First-principles data

Formula	Symmetry	System	Functional	Remark	Workfunction [eV]
BaIrRhCu	R3m	(11-20) surface, 8.7 Å film	r2SCAN	doubtful	3.43
(11-20) AuSn2Bi surface	R3m, #160	t_film = 8.5 Å	WC	-	4.02
SrCa3Zn2	P4mm	(110) surface, 5.3 Å film	PBEsol	-	2.81
Ag3Al7	-	(110) film, about 12 Å thick ({551} on the underlying cubic axes)	r2SCAN	-	4.11
AuIn3	-	(100) film, about 10 Å thick, with silver in place of the outermost indium	r2SCAN	doubtful: the cells may differ in a second way, such as a distortion that only some of them made, so their differences needn't come from the stated change	4.34
(100) RuIr5 surface	Cmmm, #65	t_film = 3.8 Å	rMS-RPBEl	-	5.50
(001) Cr2Co surface	I4/mmm, #139	t_film = 11.1 Å	PBEsol	-	5.17
Sb2AsS2	-	neutral arsenic vacancy (VAs) in a sheet, calculated in a cell of 30 atoms	r2SCAN	-	4.12
(100) Ta2Co2Al surface	P4/mbm, #127	t_film = 13.6 Å	PBEsol	-	4.27
Au5Ag2	C2/c	(100) surface, 12.8 Å film	HISS	-	4.84
(10-10) Sc3PtZn3Si2 surface	P-62m, #189	t_film = 11.3 Å	PBEsol	-	3.39
CaNiIn2	Cmcm	(001) surface, 3.8 Å film	r2SCAN	-	3.72
CoSe2	P-3m1, #164	sheet, 1 monolayer	rVV10	-	5.53
(110) SrLaCoH6 surface	F-43m, #216	t_film = 7.7 Å	LDA	-	2.99
TaPt	P4/mmm	(101) surface, 18.4 Å film	HSE06	-	4.91
Mn2Zn5	-	(001) film, about 10 Å thick ({11-23} on the underlying hexagonal axes), with Fe for the outermost Mn	r2SCAN	doubtful	4.07
(100) Co3Ag2Al surface	C2/m, #12	t_film = 4.1 Å	WC	-	3.94
LaNiAu2	Cmcm	(001) surface, 15.0 Å film	HSE06	-	4.21
Ir2Cu3Al3	P3m1	(11-20) surface, 6.2 Å film	HSE06	-	4.59
ZrRh2	Pnma	(100) surface, 5.5 Å film	HSE06	-	3.74
(010) La6GeSe5 surface	C2/m, #12	t_film = 6.4 Å	PBEsol	-	2.54
InBiS	-	iodine-on-sulfur substitution (IS) in a sheet, on 1 of 12 sublattice sites	PBEsol	-	3.44
(11-20) Pd3Ge4 surface	R-3m, #166	t_film = 3.9 Å	LDA	-	4.95
(110) MoMnIrSi surface	F-43m, #216	t_film = 6.3 Å	TM	doubtful	4.60